DFT results

* ordered CsI₀.₅Br₁.₅ (Cm): CAM-B3LYP (remark: doubtful: the cell and its end members may not have kept one structure) ΔE_mix vs. C2/m CsBr₂ and C2/m CsI₂ -53.08 meV/atom